First-principles data

We ran PW91 on CdO6Si2Zn in Cm, monoclinic (remark: doubtful: it includes the strain energy of another functional's geometry) and found that its alloy formation enthalpy from the C2/m parent compounds ZnSiO3 and CdSiO3 is 3.218 meV atom⁻¹.